Calculated properties

* Pd$_4$TiZr$_2$Sb$_4$ (I$\bar{4}$2m): GW (G₀W₀@r2SCAN) theoretical band gap 0.7 eV